Calculated properties

Compound & System & Theory & Remark & E$_{kin}$ of the projectile at 0.8 fs [eV] & E$_{kin}$ of the projectile at 5 fs [eV] & E$_{kin}$ of the projectile at 9.2 fs [eV] & E$_{kin}$ of the projectile at 13.4 fs [eV] & E$_{kin}$ of the projectile at 17.7 fs [eV] & E$_{kin}$ of the projectile at 22.1 fs [eV] \\
\hline
Si(111), with one H on each top Si atom, after 7.8 exchanges per nm² of H for F & one impact of a neutral 50 eV Ar atom, incident along the normal, on a line that passes 1.72 Å from F 1.6 Å above the top and 1.72 Å from Si at the top, slab at 0 K, depths below the host's highest atom, negative above it & r2SCAN molecular dynamics & one trajectory, not a mean & 50.02 & 49.93 & 49.24 & 47.09 & 44.44 & 40.41 \\